Computed values

r2SCAN+U shifted to the HSE06 gap run on cubic Ni3B7O13Cl boracite finished: threshold energy for direct absorption of 10 per micrometer = 4.85 eV, α_dir(589 nm) = 0.00 per μm, maximum theoretical PV efficiency for a 0.5-micrometer-thick absorber (direct absorption only) = 0.0 %
r2SCAN shifted to the HSE06 gap run on InF3 [Im-3] finished: threshold energy for direct absorption of 10 per micrometer = 7.25 eV, α_dir(589 nm) = 0.00 per μm, maximum theoretical PV efficiency for a 0.5-micrometer-thick absorber (direct absorption only) = 0.0 %
r2SCAN+U shifted to the HSE06 gap run on cubic MnCs2F6 [Fm-3m] finished: threshold energy for direct absorption of 10 per micrometer = 6.55 eV, α_dir(589 nm) = 0.00 per μm, maximum theoretical PV efficiency for a 0.5-micrometer-thick absorber (direct absorption only) = 0.0 %
r2SCAN shifted to the HSE06 gap run on cubic Tl3SO4F [P-43m] finished: threshold energy for direct absorption of 10 per micrometer = 4.45 eV, α_dir(589 nm) = 0.00 per μm, maximum theoretical PV efficiency for a 0.5-micrometer-thick absorber (direct absorption only) = 0.0 %
r2SCAN+rVV10 shifted to the HSE06 gap run on cubic YbNaFr2Cl6 [Fm-3m] finished: threshold energy for direct absorption of 10 per micrometer = 4.94 eV, α_dir(589 nm) = 0.00 per μm, maximum theoretical PV efficiency for a 0.5-micrometer-thick absorber (direct absorption only) = 0.5 %
r2SCAN shifted to the HSE06 gap run on Suzuki-type MgLi6Cl8 [Fm-3m] finished: threshold energy for direct absorption of 10 per micrometer = 8.29 eV, α_dir(589 nm) = 0.00 per μm, maximum theoretical PV efficiency for a 0.5-micrometer-thick absorber (direct absorption only) = 0.0 %
r2SCAN shifted to the HSE06 gap run on ZrOS [P213] finished: threshold energy for direct absorption of 10 per micrometer = 4.28 eV, α_dir(589 nm) = 0.00 per μm, maximum theoretical PV efficiency for a 0.5-micrometer-thick absorber (direct absorption only) = 0.0 %
r2SCAN+rVV10 shifted to the HSE06 gap run on cubic YKFr2Cl6 [Fm-3m] finished: threshold energy for direct absorption of 10 per micrometer = 6.72 eV, α_dir(589 nm) = 0.00 per μm, maximum theoretical PV efficiency for a 0.5-micrometer-thick absorber (direct absorption only) = 0.0 %
r2SCAN shifted to the HSE06 gap run on cubic TiBaO3 [Pm-3m] finished: threshold energy for direct absorption of 10 per micrometer = 3.77 eV, α_dir(589 nm) = 0.00 per μm, maximum theoretical PV efficiency for a 0.5-micrometer-thick absorber (direct absorption only) = 2.1 %
r2SCAN shifted to the HSE06 gap run on Sr4Al6O12(SO4) [I-43m] finished: threshold energy for direct absorption of 10 per micrometer = 7.73 eV, α_dir(589 nm) = 0.00 per μm, maximum theoretical PV efficiency for a 0.5-micrometer-thick absorber (direct absorption only) = 0.0 %
r2SCAN shifted to the HSE06 gap run on cubic AlKRb2F6 [Fm-3m] finished: threshold energy for direct absorption of 10 per micrometer = 9.97 eV, α_dir(589 nm) = 0.00 per μm, maximum theoretical PV efficiency for a 0.5-micrometer-thick absorber (direct absorption only) = 0.0 %
r2SCAN shifted to the HSE06 gap run on monoclinic RuTa2P6O21 [P21/c] finished: threshold energy for direct absorption of 10 per micrometer = 1.43 eV, maximum theoretical PV efficiency for a 0.5-micrometer-thick absorber (direct absorption only) = 20.2 %
r2SCAN shifted to the HSE06 gap run on cubic Cd3CaTl4F12 [Im-3m] finished: threshold energy for direct absorption of 10 per micrometer = 5.70 eV, α_dir(589 nm) = 0.00 per μm, maximum theoretical PV efficiency for a 0.5-micrometer-thick absorber (direct absorption only) = 0.0 %
r2SCAN shifted to the HSE06 gap+SOC run on K2USnO6 [Fm-3m] finished: threshold energy for direct absorption of 10 per micrometer = 4.39 eV, α_dir(589 nm) = 0.00 per μm, maximum theoretical PV efficiency for a 0.5-micrometer-thick absorber (direct absorption only) = 1.1 %
r2SCAN+U shifted to the HSE06 gap run on cubic Mn3B7O13Br [F-43c] finished: threshold energy for direct absorption of 10 per micrometer = 6.75 eV, α_dir(589 nm) = 0.00 per μm, maximum theoretical PV efficiency for a 0.5-micrometer-thick absorber (direct absorption only) = 0.0 %
r2SCAN shifted to the HSE06 gap run on monoclinic YSe2O6 [P21/c] finished: threshold energy for direct absorption of 10 per micrometer = 1.53 eV, maximum theoretical PV efficiency for a 0.5-micrometer-thick absorber (direct absorption only) = 30.3 %
r2SCAN shifted to the HSE06 gap run on cubic IrSrRbH6 [F-43m] finished: threshold energy for direct absorption of 10 per micrometer = 5.37 eV, α_dir(589 nm) = 0.00 per μm, maximum theoretical PV efficiency for a 0.5-micrometer-thick absorber (direct absorption only) = 0.0 %
r2SCAN+U shifted to the HSE06 gap run on cubic Cr4CoMgO8 [F-43m] finished: threshold energy for direct absorption of 10 per micrometer = 4.76 eV, α_dir(589 nm) = 0.00 per μm, maximum theoretical PV efficiency for a 0.5-micrometer-thick absorber (direct absorption only) = 0.0 %
r2SCAN+U shifted to the HSE06 gap run on cubic ScCoLa2O6 [Fm-3m] finished: threshold energy for direct absorption of 10 per micrometer = 5.07 eV, α_dir(589 nm) = 0.00 per μm, maximum theoretical PV efficiency for a 0.5-micrometer-thick absorber (direct absorption only) = 0.0 %
r2SCAN shifted to the HSE06 gap run on Li6CaBr8 [Fm-3m] finished: threshold energy for direct absorption of 10 per micrometer = 6.50 eV, α_dir(589 nm) = 0.00 per μm, maximum theoretical PV efficiency for a 0.5-micrometer-thick absorber (direct absorption only) = 0.0 %
r2SCAN+rVV10 shifted to the HSE06 gap run on triclinic C30H38N6O2 [P-1] finished: threshold energy for direct absorption of 10 per micrometer = 1.73 eV, maximum theoretical PV efficiency for a 0.5-micrometer-thick absorber (direct absorption only) = 23.1 %
r2SCAN+rVV10 shifted to the HSE06 gap run on fcc Ar finished: threshold energy for direct absorption of 10 per micrometer = 10.91 eV, α_dir(589 nm) = 0.00 per μm, maximum theoretical PV efficiency for a 0.5-micrometer-thick absorber (direct absorption only) = 0.0 %
r2SCAN+U shifted to the HSE06 gap run on cubic FeK3F6 [Fm-3m] finished: threshold energy for direct absorption of 10 per micrometer = 6.79 eV, α_dir(589 nm) = 0.00 per μm, maximum theoretical PV efficiency for a 0.5-micrometer-thick absorber (direct absorption only) = 0.0 %
r2SCAN+rVV10 shifted to the HSE06 gap run on triclinic C30H40N2O2S4 [P-1] finished: threshold energy for direct absorption of 10 per micrometer = 1.59 eV, maximum theoretical PV efficiency for a 0.5-micrometer-thick absorber (direct absorption only) = 21.3 %